crystal  symmetry  system  method  589 nm refractive index with excitonic contributions included  experimental value
strontium oxide  P4$_2$/mnm, no. 136  -  G0W0+BSE  1.859  SrO (rock-salt, Fm-3m): refractive index = 1.88 (at 535 nm)
InB$_3$N$_4$  P$\bar{4}$3m, no. 215  +2% biaxial strain in the (111) plane  HSE06+BSE  2.409  -
AuYSe$_2$  C2/m, no. 12  -  G0W0+BSE  2.874  -
sinoite (disilicon dinitride oxide)  -  -0.8% biaxial strain in the (100) plane  G0W0+BSE  1.853  unstrained Si2N2O (sinoite, Cmc21): refractive index = 1.855 (at 589 nm, greatest principal value)